Calculated properties

crystal	space group	method	remark	result
GeNb2SiSb2	P-4m2	GGA-PBEsol	-	C33 275.6 GPa; C44 103.5 GPa; direction-averaged Drude plasma frequency 2.328 eV; ab-plane unscreened plasma frequency 2.338 eV; free-carrier plasma energy in the c direction 2.309 eV; product of resistivity and electron mean free path, averaged over directions 44.31 10⁻¹⁶ Ω m²
MoRu₃Ge₂	P4/mmm	HSE	-	C33 430.4 GPa; C44 70.42 GPa; Poisson's ratio (Hill) 0.337; polycrystalline longitudinal sound velocity 6.135 km s⁻¹; shear sound speed (polycrystalline) 3.041 km s⁻¹; θD from the mean sound velocity 425.1 K
ZrNb₂Se₄Te₂	P3m1	rVV10	-	C33 49.53 GPa; C44 15.09 GPa; Poisson's ratio (Hill) 0.244
LaCuSn	P63mc	HSE	doubtful	C33 86.24 GPa; C44 48.61 GPa; Poisson's ratio (Hill) 0.226; polycrystalline longitudinal sound velocity 4.282 km s⁻¹; shear sound speed (polycrystalline) 2.549 km s⁻¹; θD from the mean sound velocity 286.6 K
CaLu₂Au₃	P4/mmm	GGA-PBEsol	-	C33 124.2 GPa; C44 32.37 GPa; direction-averaged Drude plasma frequency 5.374 eV; ab-plane unscreened plasma frequency 5.851 eV; free-carrier plasma energy in the c direction 4.264 eV; product of resistivity and electron mean free path, averaged over directions 12.24 10⁻¹⁶ Ω m²
RbCs₂TeH	P4/mmm	GGA-PBEsol	-	C33 29.06 GPa; C44 9.46 GPa; Poisson's ratio (Hill) 0.210; polycrystalline longitudinal sound velocity 2.475 km s⁻¹; shear sound speed (polycrystalline) 1.500 km s⁻¹; θD from the mean sound velocity 147.7 K
ZrPtGe	P6₃mc	GGA-PBEsol	-	C33 202.5 GPa; C44 74.28 GPa; product of resistivity and electron mean free path, averaged over directions 40.10 10⁻¹⁶ Ω m²; ρλ perpendicular to the c-axis 39.19 10⁻¹⁶ Ω m²; out-of-plane (c-axis) ρλ product 42.05 10⁻¹⁶ Ω m²; Poisson's ratio (Hill) 0.311
MgGa₂SiN₄	I-42m	GGA-PBEsol	-	C33 234.5 GPa; C44 158.7 GPa; Poisson's ratio (Hill) 0.266; polycrystalline longitudinal sound velocity 8.317 km s⁻¹; shear sound speed (polycrystalline) 4.695 km s⁻¹; θD from the mean sound velocity 699.8 K
HfZrWC₂	R3m	GGA-PBEsol	-	C33 435.1 GPa; C44 130.7 GPa; Poisson's ratio (Hill) 0.268; polycrystalline longitudinal sound velocity 5.822 km s⁻¹; shear sound speed (polycrystalline) 3.279 km s⁻¹; θD from the mean sound velocity 456.8 K
AlSiP	R3m	GGA-PBEsol	-	C33 183.2 GPa; C44 39.73 GPa; Poisson's ratio (Hill) 0.264; hardness (Vickers, empirical estimate) 7.399 GPa; polycrystalline longitudinal sound velocity 8.090 km s⁻¹; shear sound speed (polycrystalline) 4.584 km s⁻¹
ScTiP₂	I4₁/amd	GGA-PBEsol	-	C33 301.7 GPa; C44 51.98 GPa; Poisson's ratio (Hill) 0.242; polycrystalline longitudinal sound velocity 7.619 km s⁻¹; shear sound speed (polycrystalline) 4.448 km s⁻¹; θD from the mean sound velocity 578.2 K
HfSc₃Ga₄Sb₄	I4mm	GGA-PBEsol	-	C33 126.1 GPa; C44 14.13 GPa; Poisson's ratio (Hill) 0.328; polycrystalline longitudinal sound velocity 4.000 km s⁻¹; shear sound speed (polycrystalline) 2.026 km s⁻¹; θD from the mean sound velocity 244.4 K